dissociation of adsorbed C$_{2}$H$_{2}$ into 2 adsorbed CH on Mo(110) by rev-vdW-DF2 (remark: this method missed its lab check) => intrinsic activation energy of the surface step, from the adsorbed reactant 1.07 eV, energy of the activated complex relative to the reactant in the gas phase -3.06 eV
reaction Ru(dmbd)* → Ru* + dmbd* on Ru(10-15), dmbd: 2,3-dimethylbutadiene by rev-vdW-DF2 (remark: this method missed its lab check) => intrinsic activation energy of the surface step, from the adsorbed reactant 0.39 eV